Calculated properties

| Crystal | Symmetry | System | Method | Remark | Magnetic moment [μB/atom] |
|---|---|---|---|---|---|
| LaRuCo2 | R3m, #160 | (11-20) slab, thickness t = 6.2 Å | DFT (PBEsol) | - | 0.64 |
| Zr3VTe8 | R-3m, #166 | nanosheet, 1L nanosheet | DFT (r2SCAN) | doubtful: the cells may be in different spin or electronic states, so their differences needn't come from the stated change | 0.14 |
| ordered Co2VSi1.5Ge0.5 | Amm2, #38 | - | HISS | doubtful: the cells may be in different spin or electronic states, so their differences needn't come from the stated change | 0.79 |
| Hf3Mn2Fe | P4/mmm, #123 | (101) slab, thickness t = 11.8 Å | DFT (r2SCAN) | - | 0.43 |
| CoPt | R3m, #160 | (11-20) slab, thickness t = 6.7 Å | DFT (PBEsol) | - | 1.10 |
| CuAgMnSiS4 | I-4, #82 | - | hybrid DFT (HSE06) | - | 0.62 |
| VCo3Ga2 | P4/mmm, #123 | (110) slab, thickness t = 3.8 Å | AM05 | doubtful | 0.24 |
| Y3NpSb4 | Pm-3m, #221 | - | DFT (r2SCAN) | - | 0.48 |